Computed values

a Si dangling bond (backed by two Si and one O) near the interface of SiO2 on Si0.75Ge0.25(001) strained to Si, 0.7 Å into the Si0.75Ge0.25 from interface 2, total charge 0, reaction: Si-H + HF → Si-F + H2 by HSE06 + transition-state theory with a kT/h prefactor (remark: one path at one site in one model; an end point may not be fully relaxed; the products have a lower arrangement; not checked against measurements) -> log10 of the reverse-reaction rate per second with zero-point vibrational energy correction, 125 °C -5.6, log10 of the reverse-reaction rate per second with zero-point vibrational energy correction, 400 °C 2.2
trivalent silicon defect (neighbors: 2 Ge + 1 O) near the interface of Si-lattice-matched strained Si0.75Ge0.25(001) with a HfO2-on-SiO2 dielectric, 0.4 Å into the Si0.75Ge0.25 from interface 4, the lower (001) face of Si0.75Ge0.25 against SiO2, total charge 0, reaction: Si-H + H2O → Si-OH + H2 by HISS + transition-state theory with a kT/h prefactor (remark: one path at one site in one model; more than one step, with one saddle converged; the products have a lower arrangement; not checked against measurements) -> log10 of the reverse-reaction rate per second with zero-point vibrational energy correction, 125 °C -6.8, log10 of the reverse-reaction rate per second with zero-point vibrational energy correction, 400 °C 1.5
an O vacancy near the interface of amorphous SiO2 on amorphous InGaZnO4, 6.4 Å into the amorphous InGaZnO4 from interface 1, total charge 0, reaction: the O vacancy + H2 → 2 H on its cations by HISS + transition-state theory with a kT/h prefactor (remark: one path at one site in one model; not checked against measurements) -> log10 of the reverse-reaction rate per second with zero-point vibrational energy correction, 125 °C -6.5, log10 of the reverse-reaction rate per second with zero-point vibrational energy correction, 400 °C 1.6
Ga dangling bond with two As and one O back-bond near the Al2O3/Ga-terminated GaAs(001) interface, 0.5 Å into the GaAs from interface 2, the lower cation-terminated (001) face of GaAs against Al2O3, total charge 0, reaction: Ga• + H2O → Ga-OH + H by HSE06 + transition-state theory with a kT/h prefactor (remark: one path at one site in one model; the released atom ends up bonded, not free; the products have a lower arrangement; not checked against measurements) -> log10 of the reverse-reaction rate per second with zero-point vibrational energy correction, 125 °C 6.8, log10 of the reverse-reaction rate per second with zero-point vibrational energy correction, 400 °C 9.5
a regular Hf-O bond near the interface of HfO2 on Si(001), 1.7 Å into the amorphous HfO2 from interface 1, the upper (001) face of Si against HfO2, total charge 0, reaction: among the atoms of Hf-O + H2, a step that breaks Si-O and H-H and forms Si-H, O-Hf and O-H by r²SCAN+rVV10 + transition-state theory with a kT/h prefactor (remark: one path at one site in one model; a more direct path may be much lower; an end point may not be fully relaxed; more than one step, with one saddle converged; not checked against measurements) -> log10 of the reverse-reaction rate per second with zero-point vibrational energy correction, 125 °C 1.1, log10 of the reverse-reaction rate per second with zero-point vibrational energy correction, 400 °C 6.1
O vacancy adjacent to the Si(001)/SiO2 interface in model 2, 5.0 Å into the amorphous SiO2 from interface 1, total charge +1, reaction: Si-H-Si → Si-Si + H on a nearby anion by HISS + transition-state theory with a kT/h prefactor (remark: one path at one site in one model; the products have a lower arrangement; not checked against measurements) -> log10 of the reverse-reaction rate per second with zero-point vibrational energy correction, 125 °C -2.4, log10 of the reverse-reaction rate per second with zero-point vibrational energy correction, 400 °C 4.1
regular network Zn-O bond near the interface of a-InGa3Zn2O8 with an a-HfO2 overlayer, 0.2 Å into the amorphous InGa3Zn2O8 from interface 2, total charge 0, reaction: Zn-O + H2 → Zn-H + H-O by HISS + transition-state theory with a kT/h prefactor (remark: one path at one site in one model; not checked against measurements) -> log10 of the reverse-reaction rate per second with zero-point vibrational energy correction, 125 °C 3.5, log10 of the reverse-reaction rate per second with zero-point vibrational energy correction, 400 °C 7.6
near-interface oxygen vacancy in a-Al2O3/a-InGa3Zn2O8, 2.0 Å into the amorphous Al2O3 from interface 1, total charge +1, reaction: H in the O vacancy → the vacancy + H on a nearby anion by HSE06 + transition-state theory with a kT/h prefactor (remark: one path at one site in one model; the products have a lower arrangement; not checked against measurements) -> log10 of the reverse-reaction rate per second with zero-point vibrational energy correction, 125 °C 2.9, log10 of the reverse-reaction rate per second with zero-point vibrational energy correction, 400 °C 7.2
regular O atom near the interface of amorphous Al2O3 on β-Ga2O3(-201), 3.4 Å into the amorphous Al2O3 from interface 2, total charge +1, reaction: O-H → H on another O, sought towards the channel's middle by HSE06 + transition-state theory with a kT/h prefactor (remark: one path at one site in one model; the products have a lower arrangement; not checked against measurements) -> log10 of the reverse-reaction rate per second with zero-point vibrational energy correction, 125 °C 10.1, log10 of the reverse-reaction rate per second with zero-point vibrational energy correction, 400 °C 11.5
Si DB backed by three N atoms near the interface of Si3N4 with the polar faces of Al0.25Ga0.75N, 5.1 Å into the amorphous Si3N4 from interface 2, the N face, (000-1), of Al0.25Ga0.75N against Si3N4, total charge 0, reaction: Si• + HF → Si-F + H by RPBE + transition-state theory with a kT/h prefactor (remark: one path at one site in one model; a higher saddle may be missing; more than one step, with one saddle converged; not checked against measurements) -> log10 of the reverse-reaction rate per second with zero-point vibrational energy correction, 125 °C 8.2, log10 of the reverse-reaction rate per second with zero-point vibrational energy correction, 400 °C 10.3
O vacancy near the interface of amorphous Al2O3 on bixbyite In2O3(001), 2.4 Å into the bixbyite In2O3 from interface 1, total charge 0, reaction: the O vacancy + H2 → 2 H on its cations by HSE06 + transition-state theory with a kT/h prefactor (remark: one path at one site in one model; the products have a lower arrangement; not checked against measurements) -> log10 of the reverse-reaction rate per second with zero-point vibrational energy correction, 125 °C -3.1, log10 of the reverse-reaction rate per second with zero-point vibrational energy correction, 400 °C 3.7
near-interface oxygen vacancy in a-HfO2/a-InGaZnO4, 0.5 Å into the amorphous InGaZnO4 from interface 2, total charge +1, reaction: H in the O vacancy → the vacancy + H on a nearby anion by HISS + transition-state theory with a kT/h prefactor (remark: one path at one site in one model; the products have a lower arrangement; not checked against measurements) -> log10 of the reverse-reaction rate per second with zero-point vibrational energy correction, 125 °C 7.6, log10 of the reverse-reaction rate per second with zero-point vibrational energy correction, 400 °C 10.0
Si dangling bond back-bonded to two N and one O near the Si2N2O/Si(001) interface, 3.5 Å into the amorphous Si2N2O from interface 1, total charge 0, reaction: Si• + HCl → Si-Cl + H by LC-ωPBE + transition-state theory with a kT/h prefactor (remark: one path at one site in one model; an end point may not be fully relaxed; more than one step, with one saddle converged; the products have a lower arrangement; not checked against measurements) -> log10 of the reverse-reaction rate per second with zero-point vibrational energy correction, 125 °C 10.1, log10 of the reverse-reaction rate per second with zero-point vibrational energy correction, 400 °C 11.5
twofold-coordinated N with a dangling bond (bonded to two Si) near the Si3N4/Si(001) interface, 3.0 Å into the amorphous Si3N4 from interface 1, total charge 0, reaction: N• + H2 → N-H + H by r²SCAN + transition-state theory with a kT/h prefactor (remark: one path at one site in one model; the released atom ends up bonded, not free; an end point may not be fully relaxed; not checked against measurements) -> log10 of the reverse-reaction rate per second with zero-point vibrational energy correction, 125 °C 1.7, log10 of the reverse-reaction rate per second with zero-point vibrational energy correction, 400 °C 6.5
an O vacancy near the interface of amorphous HfO2 on amorphous InGaZn4O7, 2.7 Å into the amorphous InGaZn4O7 from interface 1, total charge 0, reaction: the O vacancy + H2 → 2 H on its cations by r²SCAN+rVV10 + transition-state theory with a kT/h prefactor (remark: one path at one site in one model; may include a change elsewhere in the stack; a lower spin state wasn't relaxed; not checked against measurements) -> log10 of the reverse-reaction rate per second with zero-point vibrational energy correction, 125 °C 0.9, log10 of the reverse-reaction rate per second with zero-point vibrational energy correction, 400 °C 6.0
vacant N site near the interface of Si3N4 on both polar faces of GaN, 1.2 Å into the amorphous Si3N4 from interface 1, the Ga face, (0001), of GaN against Si3N4, total charge +2, reaction: H in the N vacancy → the vacancy + H on a nearby anion by r²SCAN + transition-state theory with a kT/h prefactor (remark: one path at one site in one model; a higher saddle may be missing; more than one step, with one saddle converged; the products have a lower arrangement; not checked against measurements) -> log10 of the reverse-reaction rate per second with zero-point vibrational energy correction, 125 °C -17.0, log10 of the reverse-reaction rate per second with zero-point vibrational energy correction, 400 °C -4.5
a regular O atom near the interface of amorphous HfO2 on amorphous In2O3, 6.5 Å into the amorphous In2O3 from interface 1, total charge +1, reaction: O-H → H on another O, sought towards the channel's middle by HSE06 + transition-state theory with a kT/h prefactor (remark: one path at one site in one model; the products have a lower arrangement; not checked against measurements) -> log10 of the reverse-reaction rate per second with zero-point vibrational energy correction, 125 °C 10.1, log10 of the reverse-reaction rate per second with zero-point vibrational energy correction, 400 °C 11.5
near-interface oxygen vacancy in a-Al2O3/a-SiO2, 2.6 Å into the amorphous Al2O3 from interface 1, total charge +1, reaction: H in the O vacancy → the vacancy + H on a nearby anion by HISS + transition-state theory with a kT/h prefactor (remark: one path at one site in one model; the products have a lower arrangement; not checked against measurements) -> log10 of the reverse-reaction rate per second with zero-point vibrational energy correction, 125 °C 6.6, log10 of the reverse-reaction rate per second with zero-point vibrational energy correction, 400 °C 9.4
dangling bond of C3≡Si• type near the SiO2/4H-SiC(11-20) interface, 0.8 Å into the 4H-SiC from interface 2, total charge +1, reaction: Si-H + H in a bond of the channel → bare Si + H2 by HISS + transition-state theory with a kT/h prefactor (remark: one path at one site in one model; an end point may not be fully relaxed; a higher saddle may be missing; more than one step, with one saddle converged; the same calculation in HSE06 missed its lab check) -> log10 of the reverse-reaction rate per second with zero-point vibrational energy correction, 125 °C -2.3, log10 of the reverse-reaction rate per second with zero-point vibrational energy correction, 400 °C 4.2
an O vacancy near the interface of amorphous HfO2 on amorphous In3GaZn2O8, 2.8 Å into the amorphous In3GaZn2O8 from interface 2, total charge +1, reaction: H in the O vacancy → the vacancy + H on a nearby anion by HSE06 + transition-state theory with a kT/h prefactor (remark: one path at one site in one model; the products have a lower arrangement; not checked against measurements) -> log10 of the reverse-reaction rate per second with zero-point vibrational energy correction, 125 °C 3.3, log10 of the reverse-reaction rate per second with zero-point vibrational energy correction, 400 °C 7.5
a regular O atom near the interface of amorphous Al2O3 on amorphous InGaZnO4, 3.8 Å into the amorphous InGaZnO4 from interface 1, total charge +1, reaction: O-H → H on another O, sought towards the channel's middle by HSE06 + transition-state theory with a kT/h prefactor (remark: one path at one site in one model; not checked against measurements) -> log10 of the reverse-reaction rate per second with zero-point vibrational energy correction, 125 °C -0.5, log10 of the reverse-reaction rate per second with zero-point vibrational energy correction, 400 °C 5.2
an O vacancy near the interface of GeO2 on Ge(001), 0.6 Å into the amorphous GeO2 from interface 1, total charge 0, reaction: Ge-Ge + H2O → Ge-OH + H-Ge by RPBE + transition-state theory with a kT/h prefactor (remark: one path at one site in one model; an end point may not be fully relaxed; may include a change elsewhere in the stack; not checked against measurements) -> log10 of the reverse-reaction rate per second with zero-point vibrational energy correction, 125 °C 1.1, log10 of the reverse-reaction rate per second with zero-point vibrational energy correction, 400 °C 6.1
O vacancy near the interface between amorphous HfO2 and monolayer WS2, HfO2 on top, 3.2 Å into the amorphous HfO2 from interface 1, total charge +1, reaction: H in the O vacancy → the vacancy + H on a nearby anion by HSE06+D3(BJ) + transition-state theory with a kT/h prefactor (remark: one path at one site in one model; the products have a lower arrangement; not checked against measurements) -> log10 of the reverse-reaction rate per second with zero-point vibrational energy correction, 125 °C 8.8, log10 of the reverse-reaction rate per second with zero-point vibrational energy correction, 400 °C 10.7
a Si dangling bond (backed by two Si and one O) near the interface of Al2O3 on Si(001), 0.6 Å into the Si from interface 1, the upper (001) face of Si against Al2O3, total charge 0, reaction: Si• + H2O → Si-OH + H by HISS + transition-state theory with a kT/h prefactor (remark: one path at one site in one model; the released atom ends up bonded, not free; an end point may not be fully relaxed; more than one step, with one saddle converged; not checked against measurements) -> log10 of the reverse-reaction rate per second with zero-point vibrational energy correction, 125 °C 2.0, log10 of the reverse-reaction rate per second with zero-point vibrational energy correction, 400 °C 6.7